## rock-salt VO in Fm-3m
DFT (LDA) results
remark: without LO-TO splitting
highest Γ-point phonon frequency: 271 1/cm

## B2 CoAl in Pm-3m, at 20 GPa
DFT (r2SCAN) results
calculated bandgap: 0.00 eV
measured: CoAl (Pm-3m) at ambient pressure: band gap 0 eV (metallic, no gap)

## Nb2SSe3, sheet
DFT (PBEsol) results
WF: 5.65 eV

## Cr3Pb in Pm-3n
DFT (PBEsol) results
remark: doubtful
average DOS within approximately ±0.2 eV of the Fermi level: 1.052 states/eV per atom